Computed values

* rhombohedral MoPd3 in R-3m: r²SCAN density 11.49 g/cm3, energy relative to competing phases 55 meV/atom, cohesive energy 4.50 eV/atom, DOS at EF 1.18 per eV per atom
* CdTi3N2 in P63/mmc: LDA density 6.51 g/cm3, DOS at EF 0.31 per eV per atom
* monoclinic Rh6Al19 in C2/m: r²SCAN density 4.79 g/cm3, energy relative to competing phases 16 meV/atom, cohesive energy 4.69 eV/atom, DOS at EF 0.21 per eV per atom
* orthorhombic ZrNbB2 in Amm2: r²SCAN density 6.86 g/cm3, energy relative to competing phases 46 meV/atom, cohesive energy 6.89 eV/atom, DOS at EF 0.35 per eV per atom
* trigonal Sr2CaO3 in P-3m1, spin-unpolarized: r²SCAN density 4.55 g/cm3, cohesive energy 5.40 eV/atom
* hexagonal LuCuIn in P-62m: r²SCAN density 9.87 g/cm3, energy relative to competing phases -40 meV/atom, cohesive energy 4.00 eV/atom, DOS at EF 0.32 per eV per atom
* Ca2Ga2O5 in Ima2: r²SCAN density 4.57 g/cm3, energy relative to competing phases 8 meV/atom, cohesive energy 5.28 eV/atom
* cubic Ne63Li in Fm-3m: r²SCAN density 1.71 g/cm3, energy relative to competing phases 31 meV/atom, cohesive energy 0.03 eV/atom
* monoclinic Hf2ZrC2 in C2/m: r²SCAN density 10.32 g/cm3, energy relative to competing phases -2 meV/atom, cohesive energy 7.64 eV/atom, DOS at EF 0.35 per eV per atom
* Na5Hf2F13 in C2/m: r²SCAN density 4.59 g/cm3, energy relative to competing phases -14 meV/atom, cohesive energy 5.09 eV/atom
* rhombohedral Zr2Fe3Ir in R-3m: r²SCAN density 9.68 g/cm3, energy relative to competing phases -3 meV/atom, cohesive energy 5.84 eV/atom, DOS at EF 0.68 per eV per atom
* Mn2RhTe6 in C2/m: r²SCAN+rVV10 density 7.05 g/cm3, energy relative to competing phases 24 meV/atom, cohesive energy 3.50 eV/atom, DOS at EF 0.40 per eV per atom
* Y3InN2 in P63/mmc: LDA density 6.30 g/cm3, energy relative to competing phases 29 meV/atom, DOS at EF 0.35 per eV per atom
* orthorhombic MgSiN2 in Pna21: r²SCAN density 3.15 g/cm3, energy relative to competing phases -215 meV/atom, cohesive energy 5.36 eV/atom; vs measured: density = 3140 kg/m³ (ceramic, 300 K)
* monoclinic Ag2MgSiS4 in Pc: r²SCAN density 3.79 g/cm3, energy relative to competing phases 3 meV/atom, cohesive energy 3.78 eV/atom
* monoclinic Bi2Zr4O11 in C2/c: r²SCAN density 6.22 g/cm3, energy relative to competing phases 66 meV/atom, cohesive energy 6.40 eV/atom